* HgAuTe5 [R3m]: r2SCAN+rVV10 volume 27.8 Å³ per atom
* CsNpO₄ [No. 57]: r2SCAN volume 18.4 Å³ per atom
* NbAlB₄ [No. 191]: PBEsol volume 8.8 Å³ per atom
* Cu₂MgO₄ [No. 88]: r2SCAN+U volume 9.6 Å³ per atom
* LiInSeS [P3m1]: r2SCAN volume 22.1 Å³ per atom
* MgNb₃O₈ [No. 3], spin-unpolarized: r2SCAN volume 11.4 Å³ per atom
* WAs6O12 [R-3]: r2SCAN volume 15.4 Å³ per atom
* PdPtP₄ [No. 14]: r2SCAN volume 15.7 Å³ per atom
* Hf3Ti2NbN6 [C2/m]: r2SCAN volume 10.8 Å³ per atom
* Nb3WTe6Se2 [Imm2]: vdW-DF3-opt2 volume 24.6 Å³ per atom
* LiGaAs₄ [No. 76]: r2SCANh volume 23.7 Å³ per atom
* Ta2SiTe4 [P-1]: r2SCAN+rVV10 volume 25.8 Å³ per atom
* ZnBeS₂ [No. 122]: r2SCAN+rVV10 volume 16.6 Å³ per atom
* RbCrVO₃F₃ [No. 11]: HSE06 volume 14.3 Å³ per atom
* PtTiO₄ [No. 62]: r2SCAN volume 12.4 Å³ per atom
* Sb4AsTe4 [P-3m1]: vdW-DF-cx volume 29.8 Å³ per atom